First-principles data

At the mBJ level, AgAuN2O6 (space group P2) (remark: doubtful) shows a hole mass (harmonic mean over directions) of 3.797 m_e.

According to DFT (PBEsol), Sn<sub>3</sub>As<sub>2</sub>S<sub>6</sub> (space group P-3) has a hole mass (harmonic mean over directions) of 0.215 m_e.

At the HLE16 level, BaVAsO6 (space group P312) (remark: doubtful) shows a hole mass (harmonic mean over directions) of 2.710 m_e.

At the r2SCAN+D3(BJ) level, InSbSe (space group Pm) shows a hole mass (harmonic mean over directions) of 0.857 m_e.